{"compound": "a free-standing (-111) film of 6 cation layers cut from monoclinic (P21/c) ZrO2", "system": "with 2 H2O taken up on each face, doped with 2 N for O and 1 O vacancy per 44 Å² cell, dopants in the outermost cation layer", "method": "r2SCAN+rVV10", "remark": "not checked against measurements", "mean number of cations bound to NH2": 2, "mean bond length of NH2 [Å]": 2.33, "mean Bader charge of NH2 [e]": -0.64, "shortest N–N distance [angstrom]": 3.66, "minimum distance between N and the oxygen vacancy [angstrom]": 3.37, "mean per-bond change in bond vector at large distances from the dopants [angstrom]": 0.00}